Q: What does DFT (r2SCAN) give for C3Ga3Sc4W2 [C2/c]?
A: The D(EF) with spin-orbit interaction is 0.37 per eV per atom.